At the r2SCAN + SOC level, CrMnRhGa in F-43m shows a spin magnetisation of 0.22 T.
At the r2SCAN level, ScMgZn in P-62m shows a states at the Fermi level of 0.52 per eV per atom.
At the r2SCAN level, PdRhGeO6 in P42nm shows an other spins edge below the valence band top of 0.15 eV and an other spins edge above the conduction band bottom of 0.22 eV.
At the r2SCAN level, Ni5Al2Si in Pbam shows a volume of 11.1 Å³/atom.
According to r2SCAN, ordered Ba0.75Sr0.125Ca0.125 in Amm2 has a volume of 62.2 Å³/atom.
According to r2SCAN, Fe2Co in C2/m has a field gradient Vzz (Co) of -1.43 ×10²¹ V/m², a field gradient's asymmetry (Co) of 0.24, a quadrupole coupling size (Co) of 14.5 MHz and a highest NQR line (Co) of 3.09 MHz.
At the r2SCAN+rVV10 level, TlSrBr2Cl in Cmcm shows a formation energy of -1.96 eV/atom.
According to r2SCAN, B2 LaTl has a permittivity at 633 nm (ε1) of -8.2 and a permittivity at 633 nm (ε2) of 22.
At the r2SCAN shifted to the HSE06 gap level, stannite Cu2FeSnS4 shows a refractive index at long wavelengths of 2.99, an electronic permittivity of 8.95, a refractive index at 589 nm of 3.52, a birefringence at long wavelengths of 0.041, a birefringence at 589 nm of 0.483 and an onset of direct absorption at 1 per μm of 1.57 eV.
At the r2SCAN level, MnPt5Sb in P4/mmm shows a volume of 16.9 Å³/atom.
At the r2SCAN level, Mg5Ga3 in Fmmm shows a states at the Fermi level per eV per atom of its element (Ga 4s) of 0.075 and a states at the Fermi level per eV per atom of its element (Ga 4p) of 0.48.
According to r2SCAN+U, CePu2O4 in Fd-3m has a plasma frequency of 1.26 eV, a rms Fermi velocity of 1.51 ×10⁵ m/s, a resistivity times mean free path of 56.0 ×10⁻¹⁶ Ω m² and a spin polarisation of current of 44 %.
At the r2SCAN+rVV10 shifted to the HSE06 gap level, Rb2LiUSe4 in P2/m shows a calculated onset above band gap of 0.02 eV, an onset of direct absorption at 10 per μm of 2.47 eV, a direct absorption at 589 nm of 1.2 per μm and an efficiency of an ideal solar cell 0.5 μm thick by direct absorption of 23.9 %.
At the r2SCAN level, AmVS3 in Pnma shows a site moments (Am) of 6.11 μB and a site moments (V) of 1.57 μB.
At the r2SCAN+rVV10 level, Ba2Cu2Ga in R-3m shows a reflectance (450 nm) of 45 %, a reflectance (550 nm) of 47 %, a reflectance (633 nm) of 52 % and a reflectance (650 nm) of 53 %.
According to r2SCAN, SrLaPd4In2 in P-6m2 has a shear modulus of 28.0 GPa, a Young's modulus of 73.4 GPa, a Poisson ratio of 0.31, a density of 8.03 g/cm³, a hydrostatic bulk modulus of 59.9 GPa and a universal anisotropy index of 0.36.
At the r2SCAN+rVV10 level, Cs4SnGeS6 in Cm shows a band centre from the valence band top (filled shells, Ge 4s) of -9.39 eV, an electrons per atom (filled shells, Ge 4p) of 2.2, an electrons per atom (filled shells, S 3p) of 4.9 and a band centre from the valence band top (filled shells, S 3p) of -1.27 eV.
At the r2SCAN+rVV10 level, Pb2CeF8 in C2/m shows a formation energy of -3.26 eV/atom.
According to r2SCAN, CdPuO4(OH)2 in P1 has a formation energy of -1.51 eV/atom.
According to r2SCAN, PbZrF6 in Cmme has an electron effective mass of 2.10 m_e.
According to r2SCAN, CsBH4 in P42/nmc has an electron effective mass of 0.66 m_e.
At the r2SCAN+rVV10 level, NaBaTbBr6 in P-31c shows an electron effective mass of 2.80 m_e.
According to r2SCAN, Ca2YCu9 in P63/mmc has a permittivity at 633 nm (ε1) of -9.0 and a permittivity at 633 nm (ε2) of 9.5.
According to r2SCAN+rVV10, CsHTe in Amm2 has a field gradient Vzz (H) of 3.03 ×10²¹ V/m², a field gradient's asymmetry (H) of 0.00, a quadrupole coupling size (H) of 0.210 MHz, a highest NQR line (H) of 0.157 MHz, a field gradient Vzz (Te) of 85.8 ×10²¹ V/m² and a field gradient's asymmetry (Te) of 0.00.